Computed values

[DFT-PBEsol] Ti2WNiSi4 (space group Pm, No. 6), -2.4% biaxial strain parallel to (001): longest distance from W to its first shell of neighbours = 3.251 Å, strain normal to the (001) plane = 3.441 %
[DFT-PBE] W3Ag (space group P2/m, No. 10), +3% biaxial strain parallel to (010): longest distance from W to its first shell of neighbours = 3.503 Å, strain normal to the (010) plane = -2.751 %
[DFT-PBE] W3MoGe3Si5 (space group Cm, No. 8), +1.6% axial strain in the [001] direction: longest distance from W to its first shell of neighbours = 2.781 Å, mean transverse strain = -0.217 %
[DFT-PBE] monoclinic zinc tungstate, +1% biaxial strain parallel to (001): longest distance from W to its first shell of neighbours = 2.161 Å, strain normal to the (001) plane = -0.779 %
[PBE+D3(BJ)] Mo3WS8 (space group Imm2): longest distance from W to its first shell of neighbours = 2.405 Å
[DFT-r2SCAN] W3GeSi5 (space group Cm, No. 8), +3% axial strain in the [010] direction: longest distance from W to its first shell of neighbours = 2.700 Å, mean transverse strain = -0.365 %
[DFT-r2SCAN] Ti2WGe6 (space group C222, No. 21): longest distance from W to its first shell of neighbours = 2.833 Å
[PBE+D3(BJ)] tungsten ditelluride (space group Pmn2_1, No. 31), -2% axial strain in the [010] direction: longest distance from W to its first shell of neighbours = 2.806 Å, mean transverse strain = 0.753 %
[DFT-r2SCAN] W3MoGeSi7 (space group Pmm2, No. 25): longest distance from W to its first shell of neighbours = 2.680 Å
[DFT-PBE] TiWO5 (space group Amm2, No. 38), -3% biaxial strain parallel to (100): longest distance from W to its first shell of neighbours = 2.007 Å, strain normal to the (100) plane = 0.392 %
[DFT-PBEsol] W2MoO9 (space group Cmmm, No. 65), +2.4% axial strain in the [010] direction: longest distance from W to its first shell of neighbours = 1.932 Å, mean transverse strain = -0.302 %
[DFT-r2SCAN] NbW2Ta (space group P2/m), -0.8% biaxial strain in the (001) plane: longest distance from W to its first shell of neighbours = 2.832 Å, strain normal to the (001) plane = 1.126 %